DFT results

Within r2SCAN+U, Ag2 Al1 Fe1 O4 (P-3m1, No. 164) (at 600 K) is found to have a median MFP of heat-carrying phonons of 17 nm, a median phonon group velocity (heat-carrying modes) of 3.9 km/s and a median relaxation time of heat-carrying phonons of 4.6 ps. Within r2SCAN, Ge4 Zr5 (P4₁2₁2, No. 92) is found to have a vibrational contribution to the free energy at 50 K of 32 meV per atom, a vibrational contribution to the free energy at 100 K of 29 meV per atom, a vibrational contribution to the free energy at 200 K of 12 meV per atom, a vibrational contribution to the free energy at 298 K of -16 meV per atom, a vibrational contribution to the free energy at 600 K of -144 meV per atom and a vibrational contribution to the free energy at 1000 K of -374 meV per atom. P-type transport in Li₄P₄O₈N₄H₄·4H₂O (P-1, No. 2) was studied in r2SCAN with spin–orbit coupling (remark: The holes are so heavy that they may hop rather than move in bands, which the calculation assumes), where its Seebeck coefficient at room temperature and a carrier concentration of 1e+18 cm⁻³ equals 749 μV/K, its Seebeck coefficient at room temperature and a carrier concentration of 1e+19 cm⁻³ equals 550 μV/K, its Seebeck coefficient at room temperature and a carrier concentration of 1e+20 cm⁻³ equals 350 μV/K and its Seebeck coefficient at room temperature and a carrier concentration of 1e+21 cm⁻³ equals 139 μV/K. Within r2SCAN with spin–orbit coupling, p-type transport in Cd2 S1 Te1 (P-4m2, No. 115) (remark: The undoped crystal's own electrons and holes change the coefficient by 10 μV/K or more up to 10¹⁸ per cm³ at 900 K, and the second set's often at heavier doping and lower temperature too. Those values hang on the gap, and on giving electrons and holes the same relaxation time. r2SCAN usually makes a gap too narrow. HSE06 gives these bands a gap of 1.15 eV) is found to have a Seebeck coefficient at 600 K and a carrier concentration of 1e+18 cm⁻³ of 545 μV/K, a Seebeck coefficient at 600 K and a carrier concentration of 1e+19 cm⁻³ of 354 μV/K, a Seebeck coefficient at 600 K and a carrier concentration of 1e+20 cm⁻³ of 202 μV/K and a Seebeck coefficient at 600 K and a carrier concentration of 1e+21 cm⁻³ of 113 μV/K. Within r2SCAN, Sr2WO5 (Pnma) is found to have an orientationally averaged clamped-ion permittivity of 4.09. Within HSE06 with spin–orbit coupling, p-type transport in Ge1 In1 Se1 (R-3m, No. 166) is found to have a Seebeck coefficient at 900 K and a carrier concentration of 1e+18 cm⁻³ of 478 μV/K, a Seebeck coefficient at 900 K and a carrier concentration of 1e+19 cm⁻³ of 338 μV/K and a Seebeck coefficient at 900 K and a carrier concentration of 1e+20 cm⁻³ of 160 μV/K. Conduction electrons in Cl1 H2 Hg1 N1 (Pmma, No. 51) was studied in r2SCAN with spin–orbit coupling, where its Seebeck coefficient at 900 K and a carrier concentration of 1e+18 cm⁻³ equals -569 μV/K, its Seebeck coefficient at 900 K and a carrier concentration of 1e+19 cm⁻³ equals -371 μV/K and its Seebeck coefficient at 900 K and a carrier concentration of 1e+20 cm⁻³ equals -184 μV/K. Nd3OsO7 (Cmcm) was studied in r2SCAN (remark: 4f levels left out), where its E above hull equals 0.0 meV per atom, its density ρ equals 7.91 g/cc, its net moment of the non-4f electrons equals 0.00 μB per formula unit and its SOC-corrected formation energy equals -2.919 eV atom⁻¹. Co1 Mn2 O6 (C2/m, No. 12) was studied in r2SCAN+U+rVV10, where its vibrational contribution to the free energy at 50 K equals 83 meV per atom, its vibrational contribution to the free energy at 100 K equals 82 meV per atom, its vibrational contribution to the free energy at 200 K equals 77 meV per atom, its vibrational contribution to the free energy at 298 K equals 67 meV per atom, its vibrational contribution to the free energy at 600 K equals 2 meV per atom and its vibrational contribution to the free energy at 1000 K equals -137 meV per atom. Ba2 Cd1 O6 U1 (Fm-3m, No. 225) was studied in r2SCAN, where its calculated band-gap energy equals 2.03 eV. Within HSE06 with spin–orbit coupling, conduction electrons in S2 Sb1 (C2/m, No. 12) is found to have a Seebeck coefficient at 900 K and a carrier concentration of 1e+18 cm⁻³ of -658 μV/K, a Seebeck coefficient at 900 K and a carrier concentration of 1e+19 cm⁻³ of -463 μV/K, a Seebeck coefficient at 900 K and a carrier concentration of 1e+20 cm⁻³ of -273 μV/K and a Seebeck coefficient at 900 K and a carrier concentration of 1e+21 cm⁻³ of -114 μV/K. Within r2SCAN, trigonal Rb₂GeF₆ is found to have a phonon cutoff frequency of 634 cm⁻¹, a highest LO phonon frequency at Γ of 634 cm⁻¹, a centroid of the phonon DOS of 260 cm⁻¹, a first-moment Debye temperature of 499 K, a largest phonon band gap of 85 cm⁻¹ and a zero-point energy correction of 48.4 meV per atom. Mn1 S5 Zn4 (P3m1, No. 156) was studied in r2SCAN and HSE06, where its highest LO frequency of the IR-active modes equals 349 cm⁻¹. P-type transport in Bi1 F4 Li1 (I4₁/a, No. 88) was studied in HSE06 with spin–orbit coupling, where its Seebeck coefficient at 600 K and a carrier concentration of 1e+18 cm⁻³ equals 741 μV/K, its Seebeck coefficient at 600 K and a carrier concentration of 1e+19 cm⁻³ equals 543 μV/K, its Seebeck coefficient at 600 K and a carrier concentration of 1e+20 cm⁻³ equals 345 μV/K and its Seebeck coefficient at 600 K and a carrier concentration of 1e+21 cm⁻³ equals 154 μV/K. Within r2SCAN, La2 Pd9 Zr1 (P4/mmm, No. 123) is found to have an electrical resistivity along the a axis at room temperature of 10 micro-ohm cm and a c-axis resistivity at room temperature of 9.7 micro-ohm cm. Ca1 O12 S3 Zr1 (R3c, No. 161) was studied in r2SCAN (remark: without LO-TO splitting), where its highest optical phonon frequency at Γ equals 1355 cm⁻¹.